{"formula": "β-GaSe", "sg": "P63/mmc", "case": "sheet, 4 layers", "xc": "r2SCAN", "electron affinity χ [eV]": 3.90, "observed": "GaSe (phase not stated): electron affinity 3.35 eV"}
{"formula": "GeO8Si3", "sg": "No. 12", "case": "neutral V(O) center (site 1 of 3), 36-atom supercell, referenced to the pure elements", "xc": "PBE+D3", "remark": "doubtful: it includes the strain energy of another functional's geometry", "formation energy E_f [eV]": 5.12}
{"formula": "barium calcium lead oxide Ba2CaPbO", "sg": "No. 123", "xc": "SCAN", "calculated electronic band gap [eV]": 0.00}
{"formula": "PtS3Se3Sn2", "sg": "No. 8", "xc": "rVV10", "calculated direct band gap [eV]": 0.928}
{"formula": "barium hafnium zirconium oxide Ba2HfZrO6", "sg": "No. 123", "case": "neutral Hf(Ba) center, supercell size: 30 atoms", "xc": "HSE06", "remark": "doubtful: the moment doesn't fit the electron count, so bands are partly filled on this k-mesh", "calculated largest spacing between adjacent energy levels near the Fermi level [eV]": 2.913, "calculated HOMO-LUMO gap [eV]": 0.000, "total magnetization of the cell [μ_B]": 1, "maximum atom-resolved spin moment [μ_B]": 0.524}
{"formula": "InSbSe3", "sg": "No. 160", "case": "sheet, 2L", "xc": "MS2", "remark": "doubtful: it includes the strain energy of another functional's geometry", "cleaving energy [J m⁻²]": 0.02}
{"formula": "thorium rhenium boride ThReB4", "sg": "No. 65", "case": "(010) slab, 14.3 Å thick", "xc": "r2SCAN", "surface energy per unit area [J m⁻²]": 2.36}
{"formula": "LaYO3", "sg": "P3m1", "case": "(11-20) surface, 3.8 Å film", "xc": "PW91", "electron affinity χ [eV]": 0.87}
{"formula": "Al2GaInSeTe3", "sg": "No. 71", "case": "(010) slab, 11.7 Å thick", "xc": "PBEsol", "surface energy per unit area [J m⁻²]": 0.29}
{"formula": "Pb", "sg": "Fm-3m", "xc": "LDA", "calculated electronic band gap [eV]": 0.00, "observed": "band gap 0 eV (a metal, no gap)"}
{"formula": "Br4Cd3F2", "sg": "No. 139", "case": "(100) slab, 11.9 Å thick", "xc": "LDA", "surface energy per unit area [J m⁻²]": 0.26}
{"formula": "magnesium zinc telluride MgZnTe2", "sg": "No. 156", "case": "(11-20) slab, 8.8 Å thick", "xc": "LDA", "calculated direct band gap [eV]": 2.104}
{"formula": "tantalum niobium phosphide TaNbP2", "sg": "No. 5", "xc": "PBEsol", "lattice parameter a [Å]": 4.689, "b [Å]": 11.28, "lattice constant c [Å]": 3.310, "ρ [g/cm3]": 8.995, "average nearest-neighbor distance [Å]": 2.513, "average nearest-neighbor distance around P (CN = 6) [Å]": 2.519}
{"formula": "InAlAsSb", "sg": "R3m", "case": "(11-20) surface, 7.8 Å film", "xc": "LDA", "remark": "doubtful: it includes the strain energy of another functional's geometry", "surface energy per unit area [J m⁻²]": 0.50}
{"formula": "Hf2TiN3", "sg": "I4/mmm", "case": "(001) surface, 13.5 Å film", "xc": "PBEsol", "remark": "doubtful: it includes the strain energy of another functional's geometry", "surface energy per unit area [J m⁻²]": 1.55}
{"formula": "Si3GeSn2", "sg": "P3m1", "case": "neutral Ge vacancy, 24-atom cell", "xc": "r2SCAN", "remark": "doubtful", "density of states within about 0.4 eV of the Fermi energy [states/eV per atom]": 0.230}